Task: estimate the MACE-MPA-0 (machine-learned potential) result for AuGa₂InAs₄ (Pmm2) (remark: without LO-TO splitting).
Answer: highest optical phonon frequency at Γ 232 cm-1